(2×1)-reconstructed Si(100) surface with each dimer atom capped by a single I, etch step (*Si)2(*SiI)SiI + HCl(g) → (*Si)2SiICl + *SiHI (HCl breaking the Si-Si dimer bond), 1.18 nm² slab model; r2SCAN+rVV10 (remark: includes the strain of a crowded layer); d(Si–Cl) of the new bond in the product 2.10 Å; d(Si–H) of the new bond in the product 1.53 Å